compound; system; theory; θ_max(Cl–Mo–Cl) [deg]
gaseous MoEtCl3⁻; quartet, anion of: trichloro(ethyl)molybdenum; ωB97X-D3(BJ); 146